| crystal | symmetry | functional | result | measured |
|---|---|---|---|---|
| Y5Cu2Te | I4/mcm | r²SCAN | ρλ figure of merit along the worst transport axis 64.5 ×10⁻¹⁶ Ω m² | - |
| La-Mn-Pd compound La2MnPd9 | P4/mmm, tetragonal | r²SCAN | shear modulus μ 40.7 GPa; E-modulus 110 GPa; Poisson ratio (ν) 0.36; D_calc 10.3 g/cc; bulk modulus 127 GPa; universal anisotropic index 0.31 | - |
| La2NiSb | Pnma | r²SCAN+rVV10 | bulk modulus K 58 GPa | - |
| Mg2TaPt3Sb3 (magnesium tantalum platinum antimonide) | Cc, monoclinic | r²SCAN | convex hull distance ΔE_hull 0.0 meV per atom; cohesive energy (E_coh) 4.75 eV/atom; D_calc 10.52 g/cc; ΔE_f with SOC -0.729 eV/atom | - |
| Y2Pd3AuGa4 | P-4m2 | r²SCAN | CIE L* 81; a* 3; CIELAB b* (+ yellow, − blue) 13; chroma C* 13 | - |
| Ir4InSb12 | Im-3 | r²SCAN | average Bader volume per Ir atom 22.1 Å3; average Bader volume per In atom 25.0 Å3; average Bader volume per Sb atom 24.9 Å3 | - |
| C16H13ClN2S | P-1, triclinic | r²SCAN+rVV10 | ΔE_f 0.01 eV/atom | - |
| Ba2Au3Sn4As (barium gold tin arsenide) | P-4m2, tetragonal | r²SCAN | atomic volume 26.7 Å³/atom | - |
| YCuGe | P63/mmc | r²SCAN | bulk modulus K 96 GPa | - |
| β-ZnP2O6 | - | r²SCAN | convex hull distance ΔE_hull 15 meV per atom; cohesive energy (E_coh) 5.01 eV/atom; D_calc 3.11 g/cc | ZnP2O6 (amorphous): density 2.88 g/cm³ (melt-quenched glass) |
| FeF6 (iron fluoride) | C2/c, monoclinic | r²SCAN+U+rVV10 | mean-field critical temperature 94 K; Curie–Weiss temperature 94 K | - |
| Ba2Co4O7Cl | P-1, triclinic | r²SCAN+U | theoretical E_CBM − E_VBM in the gapped spin channel 2.27 eV | - |